When undoped tetragonal ZrO₂ (P42/nmc) with charge-uncompensated vacancies on 3.12% of O sites (clamped to the polar phase's (001) plane at +2% biaxial strain, in its own lowest orientation, Zr32O62 cell) is calculated with r2SCAN+rVV10 (remark: not checked against measurements; the atoms moved further after the cell was relaxed, which leaves some stress), the shortest edge of the pseudocubic cell is 5.024 Å, the middle edge of the pseudocubic cell is 5.164 Å and the longest edge of the pseudocubic cell is 5.374 Å.
We ran DFT-LDA on t-phase Hf₀.₅Zr₀.₅O₂ (space group P42/nmc) with 37.5 cation% Ce (stress-free, one quasi-random Ce12Hf10Zr10O64 cell) and found that its shortest edge of the pseudocubic cell is 5.157 Å, its middle edge of the pseudocubic cell is 5.174 Å and its longest edge of the pseudocubic cell is 5.175 Å.
We ran DFT (PBEsol) on monoclinic P21/c ZrO₂ with 12.5% cation-site La doping and 3.12% of O sites vacant for charge compensation (clamped to the polar phase's (001) plane at 0% biaxial strain, in its own lowest orientation, one quasi-random Zr28La4O62 cell) (remark: not checked against measurements) and found that its shortest edge of the pseudocubic cell is 5.127 Å, its middle edge of the pseudocubic cell is 5.257 Å and its longest edge of the pseudocubic cell is 5.373 Å.
We ran DFT (PBEsol) on the P21/c monoclinic phase of ZrO₂ with La dopants on 6.25% of cation sites and Nb co-dopants on 6.25% (stress-free, one quasi-random Zr28La2Nb2O64 cell) (remark: not checked against measurements) and found that its shortest edge of the pseudocubic cell is 5.158 Å, its middle edge of the pseudocubic cell is 5.238 Å and its longest edge of the pseudocubic cell is 5.319 Å.
We ran r2SCAN+rVV10 on Pca2₁ ZrO₂ with 3.12% Ca on cation sites, compensated by vacancies on 1.56% of O sites (clamped to the polar phase's (111) plane at 0% biaxial strain, in its own lowest orientation, one quasi-random Zr31CaO63 cell) (remark: not checked against measurements) and found that its shortest edge of the pseudocubic cell is 5.067 Å, its middle edge of the pseudocubic cell is 5.102 Å and its longest edge of the pseudocubic cell is 5.273 Å.
When monoclinic P21/c Hf₀.₅Zr₀.₅O₂ with 6.25% cation-site Al doping and 1.56% of O sites vacant for charge compensation (clamped to the polar phase's (001) plane at -1% biaxial strain, in its own lowest orientation, one quasi-random Hf15Zr15Al2O63 cell) is calculated with r2SCAN meta-GGA (remark: not checked against measurements), the shortest edge of the pseudocubic cell is 4.980 Å, the middle edge of the pseudocubic cell is 5.208 Å and the longest edge of the pseudocubic cell is 5.325 Å.
We ran r2SCAN meta-GGA on tetragonal (P42/nmc) ZrO2 with Ti on 12.5% of the cation sites (clamped to the polar phase's (001) plane at 0% biaxial strain, in its own lowest orientation, one quasi-random Zr28Ti4O64 cell) (remark: not checked against measurements; the tetragonal cell is distorted, and is tetragonal only on average) and found that its shortest edge of the pseudocubic cell is 5.030 Å, its middle edge of the pseudocubic cell is 5.088 Å and its longest edge of the pseudocubic cell is 5.295 Å.
We ran DFT (PBEsol) on Hf₀.₅Zr₀.₅O₂ + 6.25 at.% Ge (cation basis), orthorhombic Pbca, antipolar (clamped to the polar phase's (111) plane at +1% biaxial strain, in its own lowest orientation, one quasi-random Hf15Zr15Ge2O64 cell) (remark: not checked against measurements) and found that its shortest edge of the pseudocubic cell is 5.019 Å, its middle edge of the pseudocubic cell is 5.072 Å and its longest edge of the pseudocubic cell is 5.240 Å.
When monoclinic P21/c ZrO₂ with 12.5% cation-site Ga doping and 3.12% of O sites vacant for charge compensation (clamped to the polar phase's (001) plane at 0% biaxial strain, in its own lowest orientation, one quasi-random Zr28Ga4O62 cell) is calculated with DFT (PBEsol) (remark: not checked against measurements), the shortest edge of the pseudocubic cell is 5.036 Å, the middle edge of the pseudocubic cell is 5.236 Å and the longest edge of the pseudocubic cell is 5.249 Å.
We ran DFT-LDA on monoclinic (P21/c) HfO2 with Sn on 3.12% of the cation sites and uncompensated vacancies on 1.56% of the O sites (stress-free, one quasi-random Hf31SnO63 cell) (remark: not checked against measurements) and found that its shortest edge of the pseudocubic cell is 5.037 Å, its middle edge of the pseudocubic cell is 5.149 Å and its longest edge of the pseudocubic cell is 5.213 Å.
We ran r2SCAN+rVV10 on undoped tetragonal Hf₀.₅Zr₀.₅O₂ (P42/nmc) with charge-uncompensated vacancies on 1.56% of O sites (clamped to the polar phase's (111) plane at -2% biaxial strain, in its own lowest orientation, one quasi-random Hf16Zr16O63 cell) (remark: not checked against measurements; the tetragonal cell is distorted, and is tetragonal only on average) and found that its shortest edge of the pseudocubic cell is 5.104 Å, its middle edge of the pseudocubic cell is 5.106 Å and its longest edge of the pseudocubic cell is 5.253 Å.
We ran r2SCAN meta-GGA on Ce-doped m-ZrO₂ (P21/c), 12.5 cat% Ce (stress-free, one quasi-random Zr28Ce4O64 cell) and found that its shortest edge of the pseudocubic cell is 5.220 Å, its middle edge of the pseudocubic cell is 5.239 Å and its longest edge of the pseudocubic cell is 5.404 Å.
When polar orthorhombic ZrO₂ with Ce substituting for 6.25% of the cations (clamped to the polar phase's (111) plane at 0% biaxial strain, in its own lowest orientation, one quasi-random Zr30Ce2O64 cell) is calculated with DFT-LDA (remark: not checked against measurements), the shortest edge of the pseudocubic cell is 5.048 Å, the middle edge of the pseudocubic cell is 5.063 Å and the longest edge of the pseudocubic cell is 5.225 Å.
We ran DFT (PBEsol) on monoclinic (P21/c) Hf0.5Zr0.5O2 (stress-free, one quasi-random Hf16Zr16O64 cell) and found that its shortest edge of the pseudocubic cell is 5.112 Å, its middle edge of the pseudocubic cell is 5.194 Å and its longest edge of the pseudocubic cell is 5.283 Å.
We ran DFT-LDA on HfO₂, tetragonal, S.G. P42/nmc, cation sites 12.5% La and 12.5% Ta (stress-free, one quasi-random Hf24La4Ta4O64 cell) (remark: not checked against measurements; the tetragonal cell is distorted, and is tetragonal only on average) and found that its shortest edge of the pseudocubic cell is 5.083 Å, its middle edge of the pseudocubic cell is 5.101 Å and its longest edge of the pseudocubic cell is 5.156 Å.
We ran HSE06 hybrid DFT on monoclinic P21/c HfO₂ with 6.25% cation-site Be doping and 3.12% of O sites vacant for charge compensation (stress-free, one quasi-random Hf30Be2O62 cell) (remark: not checked against measurements) and found that its shortest edge of the pseudocubic cell is 5.137 Å, its middle edge of the pseudocubic cell is 5.143 Å and its longest edge of the pseudocubic cell is 5.317 Å.
When tetragonal (P42/nmc) ZrO2 with Ce on 12.5% of the cation sites (clamped to the polar phase's (111) plane at +2% biaxial strain, in its own lowest orientation, one quasi-random Zr28Ce4O64 cell) is calculated with r2SCAN+rVV10 (remark: not checked against measurements; the tetragonal cell is distorted, and is tetragonal only on average), the shortest edge of the pseudocubic cell is 5.154 Å, the middle edge of the pseudocubic cell is 5.168 Å and the longest edge of the pseudocubic cell is 5.296 Å.
When tetragonal (P42/nmc) ZrO2 with Al on 6.25% of the cation sites and compensating vacancies on 1.56% of the O sites (clamped to the polar phase's (111) plane at +2% biaxial strain, in its own lowest orientation, one quasi-random Zr30Al2O63 cell) is calculated with r2SCAN+rVV10 (remark: not checked against measurements; the tetragonal cell is distorted, and is tetragonal only on average), the shortest edge of the pseudocubic cell is 5.094 Å, the middle edge of the pseudocubic cell is 5.099 Å and the longest edge of the pseudocubic cell is 5.235 Å.
When monoclinic P21/c HfO₂ with 3.12% cation-site Sr doping and 1.56% of O sites vacant for charge compensation (clamped to the polar phase's (001) plane at +2% biaxial strain, in its own lowest orientation, one quasi-random Hf31SrO63 cell) is calculated with r2SCAN meta-GGA (remark: not checked against measurements), the shortest edge of the pseudocubic cell is 5.136 Å, the middle edge of the pseudocubic cell is 5.143 Å and the longest edge of the pseudocubic cell is 5.364 Å.
When the tetragonal polymorph of Hf₀.₂₅Zr₀.₇₅O₂ (P42/nmc) (stress-free, one quasi-random Zr24Hf8O64 cell) is calculated with DFT (PBEsol), the shortest edge of the pseudocubic cell is 5.063 Å, the middle edge of the pseudocubic cell is 5.063 Å and the longest edge of the pseudocubic cell is 5.176 Å.
We ran r2SCAN+rVV10 on antipolar orthorhombic (Pbca) ZrO2 with Mn on 3.12% of the cation sites and compensating vacancies on 1.56% of the O sites (stress-free, one quasi-random Zr31MnO63 cell) (remark: not checked against measurements) and found that its shortest edge of the pseudocubic cell is 5.030 Å, its middle edge of the pseudocubic cell is 5.096 Å and its longest edge of the pseudocubic cell is 5.257 Å.
When tetragonal (P42/nmc) ZrO2 with Ge on 25% of the cation sites (stress-free, one quasi-random Zr24Ge8O64 cell) is calculated with DFT-LDA (remark: not checked against measurements; the tetragonal cell is distorted, and is tetragonal only on average), the shortest edge of the pseudocubic cell is 4.962 Å, the middle edge of the pseudocubic cell is 5.000 Å and the longest edge of the pseudocubic cell is 5.175 Å.
We ran DFT-LDA on antipolar HfO₂ (orthorhombic, Pbca, No. 61) with site occupancies of 12.5% V (cation) and 6.25% N (anion) (stress-free, one quasi-random Hf28V4O60N4 cell) (remark: not checked against measurements) and found that its shortest edge of the pseudocubic cell is 4.906 Å, its middle edge of the pseudocubic cell is 4.976 Å and its longest edge of the pseudocubic cell is 5.139 Å.
When Ce-doped m-Hf₀.₅Zr₀.₅O₂ (P21/c), 6.25 cat% Ce (clamped to the polar phase's (111) plane at 0% biaxial strain, in its own lowest orientation, one quasi-random Hf15Zr15Ce2O64 cell) is calculated with DFT (PBEsol) (remark: not checked against measurements; the monoclinic phase is strongly distorted), the shortest edge of the pseudocubic cell is 5.084 Å, the middle edge of the pseudocubic cell is 5.194 Å and the longest edge of the pseudocubic cell is 5.402 Å.
We ran DFT-LDA on Pca2₁ Hf₀.₅Zr₀.₅O₂ with 6.25% Y on cation sites, compensated by vacancies on 1.56% of O sites (clamped to the polar phase's (001) plane at 0% biaxial strain, in its own lowest orientation, one quasi-random Hf15Zr15Y2O63 cell) (remark: not checked against measurements) and found that its shortest edge of the pseudocubic cell is 5.012 Å, its middle edge of the pseudocubic cell is 5.042 Å and its longest edge of the pseudocubic cell is 5.207 Å.
We ran DFT (PBEsol) on monoclinic (P21/c) HfO2 with P on 12.5% of the cation sites and compensating vacancies on 3.12% of the cation sites (stress-free, one quasi-random Hf27P4O64 cell) (remark: not checked against measurements) and found that its shortest edge of the pseudocubic cell is 5.110 Å, its middle edge of the pseudocubic cell is 5.129 Å and its longest edge of the pseudocubic cell is 5.300 Å.
When monoclinic (P21/c) HfO2 with Al on 6.25% of the cation sites, Y on 6.25% of the cation sites and compensating vacancies on 3.12% of the O sites (stress-free, one quasi-random Hf28Al2Y2O62 cell) is calculated with HSE06 hybrid DFT (remark: not checked against measurements), the shortest edge of the pseudocubic cell is 5.156 Å, the middle edge of the pseudocubic cell is 5.161 Å and the longest edge of the pseudocubic cell is 5.300 Å.
When antipolar Pbca HfO₂ co-doped with 12.5% Y and 6.25% Si on the cation sublattice and charge-compensated by 3.12% vacancies on the O sublattice (stress-free, one quasi-random Hf26Y4Si2O62 cell) is calculated with DFT-LDA (remark: not checked against measurements), the shortest edge of the pseudocubic cell is 4.983 Å, the middle edge of the pseudocubic cell is 5.009 Å and the longest edge of the pseudocubic cell is 5.210 Å.
We ran r2SCAN+rVV10 on P21/c ZrO₂ co-doped with 6.25% La and 6.25% Gd on the cation sublattice, charge-compensated by vacancies on 3.12% of O sites (stress-free, one quasi-random Zr28La2Gd2O62 cell) (remark: not checked against measurements) and found that its shortest edge of the pseudocubic cell is 5.179 Å, its middle edge of the pseudocubic cell is 5.263 Å and its longest edge of the pseudocubic cell is 5.322 Å.
We ran r2SCAN meta-GGA on orthorhombic antipolar Hf₀.₅Zr₀.₅O₂ (space group No. 61, Pbca) containing gallium on 6.25% of its cation sites and charge-balancing oxygen vacancies on 1.56% of its O sites (clamped to the polar phase's (111) plane at -2% biaxial strain, in its own lowest orientation, one quasi-random Hf15Zr15Ga2O63 cell) (remark: not checked against measurements) and found that its shortest edge of the pseudocubic cell is 4.979 Å, its middle edge of the pseudocubic cell is 5.046 Å and its longest edge of the pseudocubic cell is 5.200 Å.
When antipolar orthorhombic Hf₀.₅Zr₀.₅O₂ (space group Pbca) with substitutional silicon at 3.12% of cation sites and charge-uncompensated vacancies at 1.56% of O sites (stress-free, one quasi-random Zr16Hf15SiO63 cell) is calculated with r2SCAN+rVV10 (remark: not checked against measurements), the shortest edge of the pseudocubic cell is 4.999 Å, the middle edge of the pseudocubic cell is 5.050 Å and the longest edge of the pseudocubic cell is 5.226 Å.
We ran r2SCAN+rVV10 on monoclinic P21/c ZrO₂ with 6.25% cation-site Y doping and 1.56% of O sites vacant for charge compensation (clamped to the polar phase's (001) plane at +3% biaxial strain, in its own lowest orientation, one quasi-random Zr30Y2O63 cell) (remark: not checked against measurements) and found that its shortest edge of the pseudocubic cell is 5.141 Å, its middle edge of the pseudocubic cell is 5.229 Å and its longest edge of the pseudocubic cell is 5.439 Å.